Calculated properties

CoWSb$_{2}$ in P6$_{3}$/mmc, #194 by HSE06 → elastic constant C$_{44}$ 132.6 GPa, VRH Poisson's ratio 0.282, isotropic aggregate V$_{P}$ 4.909 km/s, isotropic aggregate V$_{S}$ 2.705 km/s, Θ$_{D}$ (elastic) 342.8 K
Ca$_{4}$Rh$_{2}$Au$_{2}$CN in I4/mmm, #139 by MACE-MPA-0 (machine-learned potential) → elastic constant C$_{44}$ 22.14 GPa, VRH Poisson's ratio 0.315, isotropic aggregate V$_{P}$ 4.231 km/s, isotropic aggregate V$_{S}$ 2.200 km/s, Θ$_{D}$ (elastic) 271.1 K